Calculated properties

| Formula | Case | Theory | Remark | Co 2p3/2 BE (vs. E_F, one-point calibration to experiment) [eV] |
|---|---|---|---|---|
| bare Co(0001) surface | surface Co atom (bonded to 9 Co, and to 2 C of the adsorbate; 0.1 Å above the adsorbate-free surface's top heavy atom) beside the adsorbed product of the step aniline → NHPh* + H* (aniline dissociates at a bond to H), surface coverage 1.19 nm⁻² | r²SCAN ΔSCF on r²SCAN+rVV10 geometries | its lab check passed, but had no case like this; its calibration, in a metal, may not carry over; the product may have lower forms; about the mean of a spin-split line | 778.37 |
| Si-terminated bare CoSi2(111) surface (outermost trilayer Si-Co-Si) | surface Co atom (bonded to 6 Si, and to O and Mo of the adsorbate; 0.5 Å below the adsorbate-free surface's top heavy atom; one of 2 alike) beside intact adsorbed MoO2Cl2, surface coverage 0.91 nm⁻² | r²SCAN ΔSCF on r²SCAN+rVV10 geometries | its lab check passed, but had no case like this; partly dissociated, with a bond stretched by over 18%; its calibration, in a metal, may not carry over | 778.49 |